{"compound": "MnRh₄Zn₃", "space_group": "Pmmm", "method": "r²SCAN, by a search for non-collinear orders", "net moment with spins free to turn [μB per formula unit]": 4.02}
{"compound": "Bi2Fe4O9", "space_group": "Pbam", "method": "r²SCAN+U, by a search for non-collinear orders", "net moment with spins free to turn [μB per formula unit]": 0.00}
{"compound": "Y2MnFeO6", "space_group": "P21/c", "method": "r²SCAN+U, by a search for non-collinear orders", "net moment with spins free to turn [μB per formula unit]": 0.00}